{"compound": "Ba2Ag3SnBi4", "space_group": "P-4m2", "method": "r2SCAN+rVV10", "ΔHf [eV/atom]": -0.43}
{"compound": "Ca2Pd3P4", "space_group": "I4/mmm", "method": "DFT-r2SCAN", "ΔHf [eV/atom]": -0.79}
{"compound": "Nb3V5Ir4B8", "space_group": "Pm", "method": "DFT-r2SCAN", "ΔHf [eV/atom]": -0.75}
{"compound": "SrPd2SbAs", "space_group": "I4/mmm", "method": "DFT-r2SCAN", "ΔHf [eV/atom]": -0.83}
{"compound": "BaMgSn3", "space_group": "I4mm", "method": "DFT-r2SCAN", "ΔHf [eV/atom]": -0.43}
{"compound": "Ni3GeS", "space_group": "Pmc21", "method": "DFT-r2SCAN", "ΔHf [eV/atom]": -0.32}
{"compound": "Na2LiAlAs2", "space_group": "Cmce", "method": "DFT-r2SCAN", "ΔHf [eV/atom]": -0.77}
{"compound": "Li4Ce3Ge4", "space_group": "Immm", "method": "DFT-r2SCAN", "ΔHf [eV/atom]": -0.72}
{"compound": "Sc3Rh7P4", "space_group": "C2/m", "method": "DFT-r2SCAN", "ΔHf [eV/atom]": -1.15}
{"compound": "LiMg2Ag", "space_group": "Fm-3m", "method": "DFT-r2SCAN", "ΔHf [eV/atom]": -0.19}
{"compound": "Y2Fe2RhIr2B4", "space_group": "Fmmm", "method": "DFT-r2SCAN", "ΔHf [eV/atom]": -0.61}
{"compound": "Ti5V5Si6", "space_group": "Amm2", "method": "DFT-r2SCAN", "ΔHf [eV/atom]": -0.76}
{"compound": "Mo4O11", "space_group": "P1", "method": "r2SCAN+U", "ΔHf [eV/atom]": -1.93, "lab value": "Mo4O11 (phase not stated): formation enthalpy -2809.3 kJ/mol (298 K)"}
{"compound": "C12H14Cl6N2Pu", "space_group": "P-1", "method": "r2SCAN+rVV10", "ΔHf [eV/atom]": -0.48}
{"compound": "Ce4MnBr5", "space_group": "C2/m", "method": "r2SCAN+rVV10", "ΔHf [eV/atom]": -1.42}
{"compound": "Mn5Cr4O12", "space_group": "P-1", "method": "r2SCAN+U", "ΔHf [eV/atom]": -2.23}
{"compound": "RhAu2Zn4", "space_group": "I4/mmm", "method": "DFT-r2SCAN", "ΔHf [eV/atom]": -0.23}
{"compound": "Sc4P3S", "space_group": "Cmmm", "method": "DFT-r2SCAN", "ΔHf [eV/atom]": -1.85}
{"compound": "Ba3Pd4Zn7", "space_group": "C2/m", "method": "DFT-r2SCAN", "ΔHf [eV/atom]": -0.45}
{"compound": "Zr4NiRu3", "space_group": "Pmmm", "method": "DFT-r2SCAN", "ΔHf [eV/atom]": -0.60}
{"compound": "KFeCr2O8", "space_group": "P-3", "method": "r2SCAN+U", "ΔHf [eV/atom]": -1.80}
{"compound": "CuAsSe2", "space_group": "Pnma", "method": "r2SCAN+rVV10", "ΔHf [eV/atom]": -0.14, "lab value": "CuAsSe2 (phase not stated): formation enthalpy -73.8 kJ/mol (298 K, EMF)"}
{"compound": "Ba8Bi4Zr3O24", "space_group": "I4/mmm", "method": "DFT-r2SCAN", "ΔHf [eV/atom]": -2.58}
{"compound": "C14H20CoN18S2", "space_group": "P-1", "method": "r2SCAN+rVV10", "ΔHf [eV/atom]": 0.05}
{"compound": "Cu5PuBr12", "space_group": "C2/m", "method": "r2SCAN+rVV10", "ΔHf [eV/atom]": -0.72}
{"compound": "Ca2NiPt2", "space_group": "Immm", "method": "DFT-r2SCAN", "ΔHf [eV/atom]": -0.78}
{"compound": "CaMg8Ni4", "space_group": "I4/mmm", "method": "DFT-r2SCAN", "ΔHf [eV/atom]": -0.07}
{"compound": "Y2ZnAl3", "space_group": "Fmmm", "method": "DFT-r2SCAN", "ΔHf [eV/atom]": -0.54}
{"compound": "V3NiP2", "space_group": "Pm", "method": "DFT-r2SCAN", "ΔHf [eV/atom]": -0.84}
{"compound": "ordered Ba0.5Sr0.5CuO2", "space_group": "P4/mmm", "method": "r2SCAN+U", "ΔHf [eV/atom]": -1.92}
{"compound": "NbWAl6", "space_group": "P4/mmm", "method": "DFT-r2SCAN", "ΔHf [eV/atom]": -0.31}
{"compound": "SrGdCoO4", "space_group": "I4mm", "method": "r2SCAN+U", "ΔHf [eV/atom]": -2.70}